{"formula": "ZrO2 with the monoclinic P21/c structure and dual cation substitution by Sc (12.5%) and Mo (6.25%)", "case": "0 GPa, Zr26Sc4Mo2O64 quasirandom supercell, single configuration", "xc": "r2SCAN+rVV10", "remark": "not checked against measurements", "bulk modulus K (VRH) [GPa]": 157, "polycrystalline shear modulus in the Hill approximation [GPa]": 89}
{"formula": "polar orthorhombic (Pca21) ZrO2 with Sc on 6.25% of the cation sites and H on 3.12% of the anion sites", "case": "stress-free, one quasi-random Zr30Sc2O62H2 cell", "xc": "LDA", "remark": "not checked against measurements", "bulk modulus K (VRH) [GPa]": 220, "polycrystalline shear modulus in the Hill approximation [GPa]": 106}